- Fe1 Nb2 Ru1 Sb2 (Pm): r2SCAN elastic constant (C11) 280 GPa, elastic constant (C12) 126 GPa, elastic constant (C13) 133 GPa, elastic constant (C22) 277 GPa, elastic constant (C23) 132 GPa, elastic constant (C33) 275 GPa
- Ga1 Li1 Mo2 O8 (P-1): r2SCAN elastic constant (C44) 29.0 GPa, elastic constant (C55) 39.6 GPa, elastic constant (C66) 33.8 GPa, elastic constant (C14) 7.1 GPa, elastic constant (C15) 3.7 GPa, elastic constant (C16) -7.9 GPa
- Ag1 La1 Ni1 (Cmcm): r2SCAN elastic constant (C11) 86.3 GPa, elastic constant (C12) 50.2 GPa, elastic constant (C13) 53.5 GPa, elastic constant (C22) 125 GPa, elastic constant (C23) 57.8 GPa, elastic constant (C33) 89.5 GPa
- Ca1 Ir1 Sn5 (P4/mmm): r2SCAN elastic constant (C11) 111 GPa, elastic constant (C12) 52.5 GPa, elastic constant (C13) 53.9 GPa, elastic constant (C33) 91.0 GPa, elastic constant (C44) 21.9 GPa, elastic constant (C66) 30.8 GPa
- Co3 Mn1 O16 P4 (Pm): r²SCAN+U elastic constant (C44) 54.8 GPa, elastic constant (C55) 55.0 GPa, elastic constant (C66) 41.3 GPa, elastic constant (C15) 3.9 GPa, elastic constant (C25) 7.0 GPa, elastic constant (C35) -4.7 GPa
- quadruple perovskite CaCu3Mn4O12: r²SCAN+U elastic constant (C11) 431 GPa, elastic constant (C12) 115 GPa, elastic constant (C44) 117 GPa
- Co1 O6 Pd1 Y2 (P2_1/c): r²SCAN+U elastic constant (C46) 5.6 GPa
- La6 P2 S3 Te1 (C2/m): r²SCAN+rVV10 elastic constant (C11) 176 GPa, elastic constant (C12) 26.9 GPa, elastic constant (C13) 31.1 GPa, elastic constant (C22) 133 GPa, elastic constant (C23) 74.0 GPa, elastic constant (C33) 126 GPa
- Ag8 Mg2 Sb1 (C2/m): r2SCAN elastic constant (C11) 127 GPa, elastic constant (C12) 76.4 GPa, elastic constant (C13) 52.5 GPa, elastic constant (C22) 106 GPa, elastic constant (C23) 69.8 GPa, elastic constant (C33) 131 GPa
- F4 Mg1 O8 V4 (P1): r²SCAN+U elastic constant (C11) 137 GPa, elastic constant (C12) 37.3 GPa, elastic constant (C13) 40.8 GPa, elastic constant (C22) 100 GPa, elastic constant (C23) 25.0 GPa, elastic constant (C33) 111 GPa
- Ga1 In8 Pt3 (Pm-3m): r2SCAN elastic constant (C11) 127 GPa, elastic constant (C12) 69.6 GPa, elastic constant (C44) 34.1 GPa
- bromobenzeneboronic acid (C6H6BBrO2) (P-1): r²SCAN+rVV10 elastic constant (C11) 29.6 GPa, elastic constant (C12) 7.9 GPa, elastic constant (C13) 7.1 GPa, elastic constant (C22) 18.8 GPa, elastic constant (C23) 10.1 GPa, elastic constant (C33) 16.2 GPa
- VF3·2H2O (P2_1/c): r²SCAN+U+rVV10 elastic constant (C11) 39.8 GPa, elastic constant (C12) 16.6 GPa, elastic constant (C13) 24.6 GPa, elastic constant (C22) 69.3 GPa, elastic constant (C23) 7.6 GPa, elastic constant (C33) 85.6 GPa
- magnesium zirconium trioxide (MgZrO3) (R-3): r2SCAN elastic constant (C15) -12.7 GPa
- CaSiF6·2H2O (P2_1/c): r2SCAN elastic constant (C11) 70.7 GPa, elastic constant (C12) 25.2 GPa, elastic constant (C13) 26.7 GPa, elastic constant (C22) 83.2 GPa, elastic constant (C23) 35.5 GPa, elastic constant (C33) 72.9 GPa
- Mg4 Mn1 O5 (C2/m): r²SCAN+U elastic constant (C44) 127 GPa, elastic constant (C55) 117 GPa, elastic constant (C66) 100 GPa, elastic constant (C15) 6.7 GPa, elastic constant (C25) 15.4 GPa, elastic constant (C35) -24.9 GPa
- Ca4 Ge4 In1 (C2/c): r2SCAN elastic constant (C11) 98.6 GPa, elastic constant (C12) 27.8 GPa, elastic constant (C13) 24.8 GPa, elastic constant (C22) 102 GPa, elastic constant (C23) 25.7 GPa, elastic constant (C33) 101 GPa
- TiNiRuZn (Pmmm): r2SCAN elastic constant (C11) 271 GPa, elastic constant (C12) 186 GPa, elastic constant (C13) 159 GPa, elastic constant (C22) 281 GPa, elastic constant (C23) 125 GPa, elastic constant (C33) 298 GPa
- MgAl2Te4 (P-42m): r²SCAN+rVV10 elastic constant (C11) 53.1 GPa, elastic constant (C12) 37.2 GPa, elastic constant (C13) 23.8 GPa, elastic constant (C33) 45.9 GPa, elastic constant (C44) 20.5 GPa, elastic constant (C66) 32.6 GPa
- Ni1 Zr2 (C2/m): r2SCAN elastic constant (C11) 142 GPa, elastic constant (C12) 72.7 GPa, elastic constant (C13) 105 GPa, elastic constant (C22) 187 GPa, elastic constant (C23) 99.5 GPa, elastic constant (C33) 174 GPa
- MgSe (R-3m): r²SCAN+rVV10 (remark: elastically unstable) elastic constant (C11) 70.5 GPa, elastic constant (C12) 43.2 GPa, elastic constant (C13) 2.3 GPa, elastic constant (C33) 17.5 GPa, elastic constant (C44) -3.3 GPa, elastic constant (C14) -1.2 GPa
- trilead bis(orthophosphate) (Pb3(PO4)2) (C2/c): r2SCAN elastic constant (C44) 42.6 GPa, elastic constant (C55) 18.5 GPa, elastic constant (C66) 24.3 GPa, elastic constant (C15) 8.6 GPa, elastic constant (C25) -8.7 GPa, elastic constant (C35) -1.1 GPa
- Ca2ZnSb2 (Cmc21): r²SCAN+rVV10 elastic constant (C11) 106 GPa, elastic constant (C12) 35.3 GPa, elastic constant (C13) 29.6 GPa, elastic constant (C22) 78.7 GPa, elastic constant (C23) 26.6 GPa, elastic constant (C33) 37.5 GPa
- Ca2RhSbO6 (P21/c): r2SCAN elastic constant (C46) -5.6 GPa